Relaxed structures from a DFT study of SiH3(NiPr2) adsorbed on α-cristobalite SiO2(101) with 4.9 F per nm²

They can include metastable forms and reference structures, such as a clean host or a free molecule. Learned potentials proposed many of the starting structures, and made any amorphous part.

A slab (C6F8H25NO56Si33), relaxed in r2SCAN+rVV10 with the first 40 atoms held:
129
Lattice="12.8567 0 0 -2.0524 12.6918 0 0 0 29" pbc="T T F"
H 7.08 2.814 5
H 3.353 5.987 5
H -0.375 9.16 5
H 8.755 12.333 5
H 1.73 0.184 5.474
H 10.859 3.357 5.474
H 7.132 6.53 5.474
H 3.405 9.703 5.474
O 5.86 1.102 6.332
O 2.133 4.275 6.332
O 11.262 7.448 6.332
O 7.535 10.621 6.332
Si 6.589 2.542 6.355
Si 2.862 5.715 6.355
Si -0.866 8.888 6.355
Si 8.264 12.061 6.355
Si 2.254 0.294 6.843
O 9.267 0.518 6.773
Si 11.383 3.467 6.843
O 5.539 3.691 6.773
Si 7.656 6.64 6.843
O 1.812 6.864 6.773
Si 3.929 9.813 6.843
O 10.941 10.037 6.773
O 0 2.816 6.898
O 9.129 5.989 6.898
O 5.402 9.162 6.898
O 1.675 12.335 6.898
Si 5.232 0.017 7.345
O 2.383 1.84 7.29
Si 1.505 3.19 7.345
O 11.512 5.013 7.29
Si 10.634 6.363 7.345
O 7.785 8.186 7.29
Si 6.907 9.536 7.345
O 4.058 11.358 7.29
O 7.806 2.577 7.414
O 4.078 5.75 7.414
O 0.351 8.923 7.414
O 9.48 12.096 7.414
Si 9.103 1.718 7.846
Si 5.376 4.892 7.845
Si 1.649 8.064 7.845
Si 10.78 11.239 7.844
O 10.408 2.672 7.866
O 6.68 5.847 7.866
O 2.953 9.019 7.866
O -0.774 12.194 7.865
O 5.265 0.647 8.834
O 1.535 3.817 8.834
O 10.665 6.992 8.834
O 6.936 10.162 8.835
O 8.896 1.125 9.331
O 5.175 4.296 9.329
O 1.446 7.465 9.328
O 10.588 10.65 9.33
Si 4.713 0.365 10.323
O 0.242 2.093 10.307
Si 0.976 3.532 10.32
O 9.368 5.265 10.3
Si 10.103 6.704 10.318
O 5.63 8.45 10.311
Si 6.379 9.882 10.323
O 1.925 11.618 10.311
O 3.664 1.518 10.738
O -0.071 4.687 10.732
O 9.047 7.85 10.73
O 5.338 11.04 10.738
Si 9.509 1.272 10.821
Si 5.784 4.448 10.82
Si 2.054 7.611 10.819
Si -1.667 10.796 10.824
O 10.979 0.612 10.877
O 7.253 3.784 10.892
O 3.524 6.948 10.889
O -0.191 10.149 10.904
O 9.654 2.825 11.242
O 5.93 6.002 11.236
O 2.204 9.164 11.234
Si 12.481 0.991 11.31
Si 8.763 4.16 11.303
Si 5.031 7.333 11.304
Si 1.324 10.506 11.309
O -1.537 12.346 11.261
O 5.924 0.404 11.387
O 2.189 3.571 11.385
O 11.313 6.739 11.385
O 7.59 9.909 11.389
O 8.528 0.499 11.835
Si 3.498 2.729 11.794
O 4.797 3.677 11.829
Si -0.235 5.894 11.793
O 1.067 6.837 11.828
Si 8.899 9.062 11.789
O 10.209 9.988 11.805
Si 5.177 12.246 11.801
F 12.507 1.598 12.76
F 8.805 4.742 12.763
F 5.069 7.902 12.769
F 1.4 11.074 12.773
F 3.298 2.15 13.236
F -0.437 5.299 13.229
F 8.713 8.47 13.229
F 4.968 11.661 13.238
H -1.011 9.043 13.467
H 9.225 11.669 13.8
H -0.514 12.284 13.903
H -0.583 7.624 14.442
C -0.661 8.714 14.446
H 0.343 9.113 14.607
C -0.563 12.635 14.934
H 0.639 0.624 15.025
H 2.392 0.519 15.142
Si 9.464 11.271 15.227
H 10.254 8.714 15.318
C 11.227 9.16 15.546
H 8.442 10.248 15.556
N 11.012 10.614 15.562
H 0.203 10.847 15.794
C -0.694 11.465 15.903
H 9.228 12.504 16.022
H -1.116 7.527 16.868
C -1.184 8.616 16.903
H -0.199 8.998 17.18
C -0.751 11.973 17.345
H -1.615 12.626 17.482
H 0.146 12.549 17.585
H 10.963 8.894 17.683
H -0.833 11.15 18.053

A slab (C6F8H25NO56Si33), relaxed in r2SCAN+rVV10 with the first 40 atoms held:
129
Lattice="12.8567 0 0 -2.0524 12.6918 0 0 0 29" pbc="T T F"
H 7.08 2.814 5
H 3.353 5.987 5
H -0.375 9.16 5
H 8.755 12.333 5
H 1.73 0.184 5.474
H 10.859 3.357 5.474
H 7.132 6.53 5.474
H 3.405 9.703 5.474
O 5.86 1.102 6.332
O 2.133 4.275 6.332
O 11.262 7.448 6.332
O 7.535 10.621 6.332
Si 6.589 2.542 6.355
Si 2.862 5.715 6.355
Si -0.866 8.888 6.355
Si 8.264 12.061 6.355
Si 2.254 0.294 6.843
O 9.267 0.518 6.773
Si 11.383 3.467 6.843
O 5.539 3.691 6.773
Si 7.656 6.64 6.843
O 1.812 6.864 6.773
Si 3.929 9.813 6.843
O 10.941 10.037 6.773
O 0 2.816 6.898
O 9.129 5.989 6.898
O 5.402 9.162 6.898
O 1.675 12.335 6.898
Si 5.232 0.017 7.345
O 2.383 1.84 7.29
Si 1.505 3.19 7.345
O 11.512 5.013 7.29
Si 10.634 6.363 7.345
O 7.785 8.186 7.29
Si 6.907 9.536 7.345
O 4.058 11.358 7.29
O 7.806 2.577 7.414
O 4.078 5.75 7.414
O 0.351 8.923 7.414
O 9.48 12.096 7.414
Si 9.103 1.718 7.846
Si 5.376 4.892 7.845
Si 1.649 8.064 7.845
Si 10.78 11.239 7.844
O 10.408 2.672 7.866
O 6.68 5.847 7.866
O 2.953 9.019 7.866
O -0.774 12.194 7.865
O 5.263 0.645 8.834
O 1.535 3.818 8.834
O 10.665 6.992 8.834
O 6.936 10.162 8.835
O 8.895 1.125 9.33
O 5.176 4.296 9.329
O 1.445 7.467 9.329
O 10.588 10.649 9.33
Si 4.71 0.367 10.324
O 0.238 2.096 10.306
Si 0.975 3.534 10.32
O 9.363 5.269 10.301
Si 10.101 6.707 10.318
O 5.624 8.453 10.311
Si 6.376 9.884 10.323
O 1.92 11.622 10.318
O 3.664 1.523 10.736
O -0.072 4.691 10.73
O 9.047 7.856 10.727
O 5.336 11.045 10.735
Si 9.507 1.274 10.82
Si 5.782 4.45 10.82
Si 2.051 7.614 10.821
Si -1.669 10.797 10.824
O 10.977 0.613 10.876
O 7.25 3.786 10.896
O 3.52 6.95 10.892
O -0.194 10.148 10.908
O 9.653 2.827 11.239
O 5.928 6.005 11.233
O 2.202 9.167 11.237
Si 12.479 0.992 11.308
Si 8.761 4.162 11.303
Si 5.028 7.335 11.305
Si 1.319 10.507 11.314
O -1.538 12.348 11.256
O 5.922 0.407 11.388
O 2.185 3.572 11.386
O 11.309 6.74 11.387
O 7.585 9.909 11.39
O 8.526 0.503 11.835
Si 3.496 2.732 11.794
O 4.793 3.682 11.83
Si -0.237 5.897 11.793
O 1.063 6.842 11.829
Si 8.896 9.065 11.789
O 10.204 9.995 11.807
Si 5.175 12.249 11.8
F 12.505 1.596 12.759
F 8.808 4.741 12.764
F 5.066 7.903 12.77
F 1.392 11.074 12.78
F 3.298 2.149 13.235
F -0.438 5.3 13.229
F 8.711 8.47 13.227
F 4.966 11.661 13.236
H -1.031 9.032 13.478
H 9.202 11.627 13.845
H -0.562 12.269 13.905
H -0.573 7.613 14.441
C -0.661 8.701 14.45
H 0.342 9.109 14.595
C -0.59 12.619 14.937
H 0.609 0.603 15.046
H 2.365 0.511 15.126
Si 9.459 11.232 15.271
H 10.269 8.682 15.355
C 11.242 9.136 15.567
H 8.45 10.199 15.611
N 11.014 10.587 15.591
H 0.208 10.838 15.783
C -0.692 11.449 15.908
H 9.222 12.463 16.067
H -1.064 7.505 16.878
C -1.14 8.593 16.914
H -0.153 8.984 17.173
C -0.725 11.955 17.351
H -1.596 12.594 17.509
H 0.168 12.544 17.573
H 11.02 8.865 17.708
H -0.778 11.13 18.06

A slab (C6F8H25NO56Si33), relaxed in r2SCAN+rVV10 with the first 40 atoms held:
129
Lattice="12.8567 0 0 -2.0524 12.6918 0 0 0 29" pbc="T T F"
H 7.08 2.814 5
H 3.353 5.987 5
H -0.375 9.16 5
H 8.755 12.333 5
H 1.73 0.184 5.474
H 10.859 3.357 5.474
H 7.132 6.53 5.474
H 3.405 9.703 5.474
O 5.86 1.102 6.332
O 2.133 4.275 6.332
O 11.262 7.448 6.332
O 7.535 10.621 6.332
Si 6.589 2.542 6.355
Si 2.862 5.715 6.355
Si -0.866 8.888 6.355
Si 8.264 12.061 6.355
Si 2.254 0.294 6.843
O 9.267 0.518 6.773
Si 11.383 3.467 6.843
O 5.539 3.691 6.773
Si 7.656 6.64 6.843
O 1.812 6.864 6.773
Si 3.929 9.813 6.843
O 10.941 10.037 6.773
O 0 2.816 6.898
O 9.129 5.989 6.898
O 5.402 9.162 6.898
O 1.675 12.335 6.898
Si 5.232 0.017 7.345
O 2.383 1.84 7.29
Si 1.505 3.19 7.345
O 11.512 5.013 7.29
Si 10.634 6.363 7.345
O 7.785 8.186 7.29
Si 6.907 9.536 7.345
O 4.058 11.358 7.29
O 7.806 2.577 7.414
O 4.078 5.75 7.414
O 0.351 8.923 7.414
O 9.48 12.096 7.414
Si 9.103 1.718 7.847
Si 5.376 4.891 7.845
Si 1.649 8.065 7.845
Si 10.779 11.238 7.843
O 10.408 2.672 7.866
O 6.68 5.846 7.866
O 2.953 9.019 7.866
O -0.774 12.193 7.866
O 5.269 0.655 8.829
O 1.533 3.814 8.836
O 10.664 6.993 8.833
O 6.935 10.164 8.833
O 8.897 1.126 9.333
O 5.173 4.296 9.331
O 1.448 7.474 9.332
O 10.58 10.639 9.325
Si 4.727 0.357 10.318
O 0.278 2.075 10.328
Si 0.996 3.522 10.33
O 9.399 5.242 10.295
Si 10.115 6.69 10.32
O 5.659 8.431 10.311
Si 6.395 9.87 10.324
O 1.951 11.604 10.289
O 3.668 1.495 10.748
Si 9.521 1.262 10.82
Si 5.792 4.435 10.819
O -0.056 4.668 10.756
Si 2.063 7.613 10.822
O 9.045 7.815 10.751
Si -1.659 10.766 10.813
O 5.344 11.015 10.754
O 10.997 0.618 10.854
O 7.266 3.781 10.871
O 3.534 6.953 10.88
O -0.176 10.132 10.864
Si 12.498 0.968 11.312
O 9.657 2.81 11.26
Si 8.773 4.15 11.3
O 5.928 5.985 11.25
Si 5.042 7.324 11.305
O 2.211 9.163 11.255
Si 1.329 10.506 11.289
O -1.534 12.313 11.261
O 5.944 0.397 11.375
O 2.219 3.571 11.381
O 11.333 6.734 11.379
O 7.619 9.905 11.373
O 8.55 0.473 11.833
Si 3.514 2.711 11.8
O 4.823 3.643 11.831
Si -0.22 5.889 11.801
O 1.082 6.832 11.83
Si 8.91 9.042 11.796
O 10.242 9.938 11.802
Si 5.188 12.233 11.801
F 1.363 11.109 12.743
F 12.533 1.544 12.775
F 8.799 4.744 12.755
F 5.072 7.9 12.768
F 3.299 2.133 13.24
F -0.429 5.322 13.246
F 8.696 8.476 13.242
F 4.961 11.666 13.244
H 8.888 11.819 13.239
H -1.698 11.427 13.894
H 11.262 8.977 14.212
H 0.019 9.715 14.332
Si 8.624 11.835 14.702
C -0.964 9.645 14.801
C -1.597 11.032 14.912
H 7.321 11.175 14.965
H 10.523 0.579 15.083
H 0.289 12.062 15.211
N 9.896 10.97 15.455
H 0.92 0.307 15.698
C -0.695 11.999 15.68
H -0.82 9.194 15.785
H 9.53 8.344 16.059
H 7.997 9.169 16.332
C 9.008 9.034 16.722
H -0.551 11.67 16.712
C 9.736 10.374 16.792
H 10.742 10.192 17.182
H 8.018 11.537 17.443
H 8.932 8.579 17.712
C 9.045 11.331 17.761
H 9.58 12.279 17.82
H 8.992 10.897 18.761

A slab (C6F8H25NO56Si33), relaxed in r2SCAN+rVV10 with the first 40 atoms held:
129
Lattice="12.8567 0 0 -2.0524 12.6918 0 0 0 29" pbc="T T F"
H 7.08 2.814 5
H 3.353 5.987 5
H -0.375 9.16 5
H 8.755 12.333 5
H 1.73 0.184 5.474
H 10.859 3.357 5.474
H 7.132 6.53 5.474
H 3.405 9.703 5.474
O 5.86 1.102 6.332
O 2.133 4.275 6.332
O 11.262 7.448 6.332
O 7.535 10.621 6.332
Si 6.589 2.542 6.355
Si 2.862 5.715 6.355
Si -0.866 8.888 6.355
Si 8.264 12.061 6.355
Si 2.254 0.294 6.843
O 9.267 0.518 6.773
Si 11.383 3.467 6.843
O 5.539 3.691 6.773
Si 7.656 6.64 6.843
O 1.812 6.864 6.773
Si 3.929 9.813 6.843
O 10.941 10.037 6.773
O 0 2.816 6.898
O 9.129 5.989 6.898
O 5.402 9.162 6.898
O 1.675 12.335 6.898
Si 5.232 0.017 7.345
O 2.383 1.84 7.29
Si 1.505 3.19 7.345
O 11.512 5.013 7.29
Si 10.634 6.363 7.345
O 7.785 8.186 7.29
Si 6.907 9.536 7.345
O 4.058 11.358 7.29
O 7.806 2.577 7.414
O 4.078 5.75 7.414
O 0.351 8.923 7.414
O 9.48 12.096 7.414
Si 9.104 1.718 7.845
Si 5.377 4.892 7.844
Si 1.649 8.064 7.846
Si 10.778 11.237 7.845
O 10.408 2.673 7.866
O 6.68 5.846 7.865
O 2.953 9.019 7.865
O -0.775 12.192 7.866
O 5.255 0.642 8.837
O 1.534 3.816 8.834
O 10.666 6.992 8.834
O 6.946 10.175 8.829
O 8.899 1.122 9.329
O 5.178 4.294 9.328
O 1.444 7.472 9.33
O 10.575 10.641 9.33
Si 4.702 0.358 10.326
O 0.244 2.092 10.313
Si 0.981 3.531 10.323
O 9.38 5.263 10.304
Si 10.113 6.703 10.321
O 5.65 8.434 10.264
Si 6.381 9.873 10.31
O 1.906 11.615 10.316
O -0.071 4.68 10.737
O 9.061 7.851 10.739
O 5.33 11.021 10.732
Si 9.51 1.264 10.819
O 3.657 1.509 10.753
Si 5.789 4.445 10.818
Si 2.057 7.617 10.821
Si -1.677 10.785 10.823
O 10.981 0.606 10.883
O 7.261 3.789 10.89
O 3.532 6.968 10.871
O -0.207 10.124 10.895
O 9.653 2.815 11.245
O 5.927 5.999 11.235
O 2.195 9.169 11.245
O -1.532 12.337 11.247
Si 12.488 0.982 11.306
Si 8.771 4.157 11.305
Si 5.042 7.338 11.28
Si 1.301 10.502 11.311
O 5.92 0.387 11.385
O 2.195 3.571 11.383
O 11.324 6.741 11.386
O 7.585 9.902 11.384
O 8.528 0.481 11.826
Si 3.501 2.728 11.803
O 4.812 3.655 11.821
Si -0.227 5.89 11.795
O 1.074 6.831 11.823
Si 8.894 9.06 11.796
O 10.192 10.008 11.83
Si 5.173 12.23 11.792
F 5.109 7.96 12.724
F 12.519 1.556 12.769
F 8.822 4.736 12.765
F 1.339 11.076 12.774
F 3.299 2.161 13.25
F -0.43 5.309 13.236
F 8.686 8.478 13.237
F 4.972 11.644 13.232
H 3.38 5.516 13.495
H 5.817 4.878 13.952
H 2.609 7.705 14.192
H 6.894 6.157 14.529
Si 3.061 6.375 14.675
C 6.36 5.253 14.823
H 6.253 8.559 14.934
H 7.094 4.497 15.111
H 1.903 5.717 15.345
H 4.043 3.875 15.525
N 4.454 6.624 15.635
H 3.961 8.613 15.845
C 5.381 5.532 15.964
C 6.076 8.481 16.006
C 4.684 7.92 16.29
C 4.636 4.261 16.361
H 6.858 7.853 16.439
H 6.174 9.475 16.447
H 5.338 3.475 16.645
H 5.961 5.856 16.834
H 3.961 4.448 17.197
C 4.403 7.863 17.792
H 3.388 7.51 17.981
H 4.516 8.851 18.244
H 5.097 7.189 18.3
